DFT results

## interstitial O near the interface of amorphous HfO2 on amorphous InGaZnO4, 3.8 Å into the amorphous HfO2 from interface 1, bonded to 3 Hf at charge +2, bonded to 1 Ga + 2 Hf + 1 In at charge -2
HSE results
remark: one site in one model; a metastable level; the defect moves or rebonds away from this site; this method missed its lab check
transition level above valence band of amorphous InGaZnO4 (+1/0): 1.12 eV
transition level below conduction band of amorphous InGaZnO4 (+1/0): 1.51 eV
transition level above valence band of amorphous HfO2 (+1/0): 0.81 eV
transition level below conduction band of amorphous HfO2 (+1/0): 4.75 eV